Computed values

[RPBE] Ar at the Σ17 (410) symmetric tilt grain boundary ([001] tilt axis) in fcc Cu, solute concentration at the boundary of 1 atom/0.79 nm² (remark: the same calculation in r2SCAN missed its lab check): segregation energy from a substitutional site in bulk Cu (negative if bound) (most stable site) = -1.84 eV